DFT results

monoclinic HfO₂ in P2₁/c, pair made of nitrogen replacing oxygen and magnesium replacing hafnium, lowest-energy structure taken separately for each charge; hybrid DFT (HSE06) (remark: a charge isn't stable at this strain; not checked against measurements); change in defect formation energy at -2% biaxial strain in the (001) plane for charge state +1, with the Fermi level at the VBM 190 meV
ZnO, bismuth replacing zinc, lowest-energy structure taken separately for each charge; hybrid DFT (HSE06) (remark: a charge isn't stable at this strain; not checked against measurements); change in defect formation energy at -2% biaxial strain in the (001) plane for charge state +3, with the Fermi level at the VBM 605 meV